DFT results

* low-density a-InGaZnO4 model with ρ = 4.75 g·cm⁻³, O atom (bonded to 2 In and 1 Ga; 3.67 Å from the defect) at interstitial H (charge -1; as a hydroxyl; nearest metals In at 2.6 Å, Zn at 2.7 Å, In at 2.7 Å, Ga at 3.0 Å and Ga at 3.1 Å): HSE06 on r2SCAN geometries (remark: such values missed their lab check; a learned potential made the glass; metals trap two of the electrons, and in HSE06 such forms are almost never as stable as charge +1) oxygen-17 quadrupolar coupling C_Q 5.00 MHz